crystal & space group & system & theory & remark & formation energy from the elements [eV per atom] & lab value \\
\hline
Cs4Te3Se & Pm & - & DFT (LDA) & doubtful: it includes the strain energy of another functional's geometry & -0.91 & - \\
PbSnS3 & P4/mbm & - & DFT-r2SCAN & - & -0.37 & - \\
Li4TiS4 & I-42m & - & DFT-r2SCAN & - & -1.52 & - \\
Fe2Pd9Bi & I4/mmm & ordered I4/mmm structure with 67% unlike-atom pairs & DFT-r2SCAN & not the ground state & -0.16 & - \\
InB3N3Sb & Cm & - & DFT (LDA) & doubtful: it includes the strain energy of another functional's geometry & -0.93 & - \\
PbCr2O5 & P21/m & - & DFT-PBEsol & not the ground state & -1.66 & - \\
WCoNi2Al4 & P4/mmm & - & DFT-HSE06 & doubtful: it includes the strain energy of another functional's geometry & -0.39 & - \\
CdZn5Ga4 & R-3m & - & DFT-r2SCAN & - & 0.09 & - \\
Cd8Se5STe2 & F222 & - & DFT-PBEsol & - & -0.40 & - \\
silver antimony ditelluride (AgSbTe2) & Cmmm & - & DFT-HSE06 & - & -0.03 & AgSbTe2 (Fm-3m): formation enthalpy -44.5 kJ/mol, or -0.115 eV/atom (298 K, EMF) \\
Be2Ge & Fm-3m & - & MACE-MPA-0 (machine-learned potential) & - & 0.25 & - \\
V2PdAuNi8 & P-4m2 & - & MACE-MPA-0 (machine-learned potential) & - & -0.07 & - \\